Calculated properties

With DFT-HSE06, we obtain for hexagonal intermetallic BaZnGa (P-6m2) a density of states within about 0.2 eV of the Fermi energy of 0.747 states/eV per atom, a Fermi-surface average of vF of 4.328 10⁵ m/s, a polycrystalline shear modulus in the Voigt-Reuss-Hill approximation of 11.64 GPa, a VRH Young's modulus of 31.16 GPa, an elastic constant C11 of 48.06 GPa and an elastic constant C12 of 31.85 GPa.
Calculations on B2 NiAl (Pm-3m) (+4.5% shear strain between [001] and [110]) with MVS yield a density of states within about 0.2 eV of the Fermi energy of 0.406 states/eV per atom and a Fermi-surface average of vF of 7.115 10⁵ m/s.
Calculations on hexagonal scandium palladium gallium silicide (Sc3Pd2Ga3Si) (P-62m) (at the lattice parameters of Sc3Pd2Al3Si) with DFT-r2SCAN (remark: doubtful) yield a density of states within about 0.2 eV of the Fermi energy of 0.321 states/eV per atom.
Calculations on alpha-ThSi2-type LaGe2 (uniaxially strained by +1.5% along [001]) with DFT-PBEsol (remark: doubtful) yield a density of states within about 0.2 eV of the Fermi energy of 0.375 states/eV per atom.